Calculations on Ca5S4Se (C2/m) with r2SCAN yield a lattice constant a of 13.49 Å, a lattice constant b of 4.067 Å, a lattice constant c of 9.967 Å, a density of 2.844 g/cm³, a mean distance to the nearest neighbour of 2.849 Å and a β of the conventional cell of 119.5 °.

Calculations on Na$_{2}$IrF$_{6}$ (sodium iridium fluoride) (No. 162) with HSE06 yield a lattice constant a of 5.479 Å, a lattice constant c of 4.691 Å, a density of 4.795 g/cm³, a mean distance to the nearest neighbour of 2.022 Å, a shortest distance from F to its first shell of neighbours of 1.938 Å and a longest distance from F to its first shell of neighbours of 1.938 Å.

Calculations on W5Mo7 (P2/m) (+2% biaxial strain in the (001) plane) with r2SCAN yield a lattice constant a of 5.582 Å, a lattice constant b of 4.568 Å, a lattice constant c of 7.619 Å, a density of 13.60 g/cm³, a mean distance to the nearest neighbour of 2.700 Å and a shortest distance from Mo to its first shell of neighbours of 2.698 Å.

Calculations on the Li-Zr-Ni-In compound LiZrNiIn (No. 129) with r2SCAN yield a lattice constant a of 4.652 Å, a lattice constant c of 6.266 Å, a density of 6.653 g/cm³ and a mean distance to the nearest neighbour of 2.684 Å.